amorphous SiO2 surface bearing 4.1 OH groups per nm², (cyclopentadienyl)tris(dimethylamido)hafnium adsorbed on a full inhibitor layer of butanoic acid (bound by nPrCOOH + OH* → C4H7O2* + H2O; 3.4 per nm²), less one molecule per cell,, slab cell with a surface area of 1.45 nm²
functional: transition-state theory on optB88-vdW//r2SCAN+rVV10
remark: not checked against measurements; one patch of a glass that a learned potential made; the slab has a lower form; with estimated vibrations
Arrhenius activation energy of molecular desorption (250 °C): 1.44 eV
log10 of the rate constant of molecular desorption in s⁻¹ (150 °C): 2.0
log10 of the rate constant of molecular desorption in s⁻¹ (250 °C): 5.3
log10 of the rate constant of molecular desorption in s⁻¹ (350 °C): 7.5